Calculated properties

the gas-phase reaction Ru(EtCp)Et(CO)2 + NH3 → Ru(EtCp)(NH2)(CO)2 + C2H6 was studied in CCSD(T)//PBE0-D3(BJ) (remark: not checked against measurements), where its ΔH_rxn at 298 K equals 18.9 kJ mol⁻¹.
the gas-phase reaction Ir(EtCp)(CO)2 + NH3 → Ir(NH2)(CO)2 + EtCpH was studied in ωB97M-V//PBE0-D3(BJ) (remark: not checked against measurements), where its ΔH_rxn at 298 K equals 167.1 kJ mol⁻¹, its reaction free energy at 298 K and 1 bar equals 158 kJ mol⁻¹, its reaction free energy at 500 K and 1 bar equals 151 kJ mol⁻¹ and its reaction free energy at 700 K and 1 bar equals 143 kJ mol⁻¹.
Within r2SCAN-D4//PBE0-D3(BJ), the gas-phase reaction ZrCl3(NEt2) → ZrCl3(NHEt) + C2H4 (remark: not checked against measurements) is found to have a ΔH_rxn at 298 K of 88.7 kJ mol⁻¹.
Within PBE0-D3(BJ)//ωB97X-D3(BJ), the gas-phase ligand exchange MoH2Cp2 + SiH3N(CH3)2 → MoH(N(CH3)2)Cp2 + SiH4 (remark: not checked against measurements) is found to have a ΔrH(298 K) of 87.4 kJ mol⁻¹.